First-principles data

* AlInP<sub>2</sub> (I-42d, #122), temperature: 300: r2SCAN+rVV10 lattice thermal conductivity along the most conductive direction at room temperature (BTE, r2SCAN) 28.88 W/m-K, κ<sub>L</sub> (avg., isotopically pure, 300 K, r2SCAN-BTE) 28.63 W/m-K, four-phonon (4ph) share of scattering among the phonons responsible for heat transport at room temperature from the Peierls–Boltzmann equation in r2SCAN 8.3 %, phonon mean free path at 50% cumulative lattice thermal conductivity at room temperature (BTE, r2SCAN) 870.0 nm, κ<sub>lat</sub> along the a axis at room temperature from the phonon Boltzmann equation in r2SCAN 28.88 W/m-K, lattice thermal conductivity along the b axis at room temperature (BTE, r2SCAN) 28.88 W/m-K
* AlAgGeTe<sub>4</sub> (I-4, #82), temperature: 300: r2SCAN+rVV10 lattice thermal conductivity along the most conductive direction at room temperature (BTE, r2SCAN) 2.57 W/m-K, κ<sub>L</sub> (avg., isotopically pure, 300 K, r2SCAN-BTE) 2.54 W/m-K, four-phonon (4ph) share of scattering among the phonons responsible for heat transport at room temperature from the Peierls–Boltzmann equation in r2SCAN 13.0 %, phonon mean free path at 50% cumulative lattice thermal conductivity at room temperature (BTE, r2SCAN) 62.8 nm, κ<sub>lat</sub> along the a axis at room temperature from the phonon Boltzmann equation in r2SCAN 2.48 W/m-K, lattice thermal conductivity along the b axis at room temperature (BTE, r2SCAN) 2.48 W/m-K